## Ta substituting for Rh at the Σ3 (112)[1-10] symmetric tilt grain boundary in CsCl-type RhAl, one solute atom per 0.87 nm²
DFT (r2SCAN) results
remark: not checked against measurements
energy of the solute at its most stable segregation site minus that on a substitutional site in bulk RhAl: -1.19 eV

## RhAl(110)/O-terminated α-quartz SiO2(0001) coincidence interface with Cl substituted on Al sites, 1.25 nm² of interface per solute atom, surface cell ratio 10:6, relative rotation 0°, residual SiO2 strain 0.9% / -1.1%
DFT (r2SCAN) results
remark: not checked against measurements; an idealized interface, with no sites tried inside the SiO2; the partner has distorted; a lower structure may exist; a lower, rearranged form isn't counted; the solute relaxes over 1 Å off that site
energy of the solute at its most stable segregation site minus that on a substitutional site in bulk RhAl: -2.91 eV